First-principles data

We ran LAK on r2SCAN geometries on an O atom (bonded to 2 In and 2 Zn; 3.52 Å from the defect) at interstitial H (charge +1; as a hydroxyl; nearest metals In at 2.8 Å, In at 2.8 Å, Ga at 2.8 Å, In at 2.9 Å and Ga at 2.9 Å) in low-density amorphous InGaZnO4 (4.75 g/cm³) (remark: such values missed their lab check; a learned potential made the glass) and found that its ¹⁷O quadrupole coupling constant (C_Q) is -2.71 MHz.